We ran r2SCAN ΔSCF on r2SCAN+rVV10 geometries on a surface Ti atom (bonded to 5 N, and to N of the adsorbate; 0.1 Å below the adsorbate-free surface's top heavy atom; one of 2 alike) beside intact adsorbed SiH(NMe2)3 on bare TiN(100) (coverage 0.86 per nm²) (remark: its lab check passed, but had no case like this) and found that its Ti 2p3/2 core-level shift with respect to the substrate line is 0.02 eV, its initial-state term of ΔE_B(Ti 2p3/2) relative to the substrate line is 0.07 eV and its final-state contribution to the Ti 2p3/2 core-level shift relative to the substrate peak is -0.05 eV.